[N12] SrLa2SnO6(001) slab (P21/c, #14), slab thickness = 6.0 Å: ionization potential = 5.10 eV
[HSEsol] Rb2NaRhCl6 (P-3m1), (10-10) surface, 12.0 Å film: ionization potential = 6.52 eV
[r2SCAN+D3(BJ)] Fr2Se3(110) slab (Cmc21, #36), slab thickness = 6.5 Å: ionization potential = 3.79 eV
[PBEsol] ZnInAsSe(11-20) slab (R3m, #160), slab thickness = 12.5 Å: ionization potential = 5.21 eV
[HISS+SOC] La2O3 (R-3c), (0001) surface, 7.7 Å film: ionization potential = 4.43 eV
[LDA] TlNbOBr4 (C2), sheet, 2 layers: ionization potential = 6.76 eV
[SOGGA] InPbClI2 (Cmcm), sheet, 3 layers: ionization potential = 5.28 eV
[LAK] Pb3S2Te (C2/c), (010) surface, 13.0 Å film: ionization potential = 4.82 eV
[HSEsol] Rb2MgCl2Br2 (I4/mmm), (100) surface, 7.5 Å film: ionization potential = 6.41 eV
[HISS+SOC] Cs3K2AuAs2, (11-20) film, about 9 Å thick (on the ordered crystal's own axes), with In for the outermost Au: ionization potential = 2.53 eV
[HSE06] RuPS(001) slab (P21/c, #14), slab thickness = 10.8 Å: ionization potential = 5.65 eV
[r2SCAN+rVV10] Bi2O2S(100) slab (Pnnm, #58), slab thickness = 7.6 Å: ionization potential = 5.10 eV